Simulation summary

HSE06@PBE run on I₂LuNbP₂ (No. 6), +4.5% (100) biaxial strain, out-of-plane dimension fixed finished: calculated lowest direct band-gap energy E_dir = 1.891 eV
PBE run on ordered Cs₀.₅Rb₀.₅ScSe₂ (No. 12), -1% uniaxial strain parallel to [001] finished: calculated lowest direct band-gap energy E_dir = 1.415 eV